We ran PBEsol on orthorhombic Ta2CoNiB2 [#26] and found that its magnetic moment is 0.00 μB/atom.
We ran r2SCAN+rVV10 on the Fm-3m CaTe(100)/F-43m SiC(110) interface and found that its work of separation is 1.34 J m⁻², its closest atomic contact across the interface is 2.50 Å and its interface dipole is -1.43 eV.